Computed values

GaSb, Zn migration by the interstitial mechanism, zinc-blende, charge 0 by r²SCAN (remark: At the lowest form or the saddle a carrier is only weakly bound, and spreads over much of the supercell) => energy barrier for migration in three dimensions 1.33 eV
MgO [Fm-3m], H migration by the interstitial mechanism, rock-salt, charge -1 by HSE => 3D migration energy barrier E_m 0.87 eV